Task: estimate the HSE06 result for CaBe3O4 in Ama2.
Answer: elastic modulus E at the HSE06 level 176 GPa, elastic shear modulus μ at the HSE06 level 68 GPa, bulk modulus calculated with the HSE06 hybrid functional 139 GPa and specific Young's modulus 61.9 GPa cm³/g

Q: What does HSE06 give for B3 Be3 Mg1 O18 P3 Si1 in P-6c2, no. 188?
A: The elastic modulus E at the HSE06 level is 264 GPa, the elastic shear modulus μ at the HSE06 level is 104 GPa, the bulk modulus calculated with the HSE06 hybrid functional is 189 GPa and the specific Young's modulus is 93.5 GPa cm³/g.

Q: What does HSE06 give for Mo1 O4 Si1 in C2/m, no. 12?
A: The elastic modulus E at the HSE06 level is 432 GPa, the elastic shear modulus μ at the HSE06 level is 170 GPa and the bulk modulus (K) is 308 GPa.

Q: What does HSE06 give for Be1 C2 O6 Pb1 in C2, no. 5?
A: The elastic modulus E at the HSE06 level is 43 GPa, the rigidity modulus is 17 GPa, the bulk modulus (K) is 32 GPa, the modulus of rigidity for the most compliant shear plane and direction is 2.8 GPa and the fraction of the volume contraction along the least compressible direction is -20.0 %.